| Crystal | System | Functional | Remark | Nearest-neighbour distance from adsorbate Mo to surface Mo [Å] | Shortest adsorbate-to-substrate F–Mo bond distance [Å] | Longest intra-adsorbate Mo-F bond length [Å] |
|---|---|---|---|---|---|---|
| MoF5 adsorbed on Mo(110) precovered with 3.6 C2H5 per nm² | 1.12 nm² cell | rev-vdW-DF2 | it may split as it lands | 2.61 | 2.16 | 2.07 |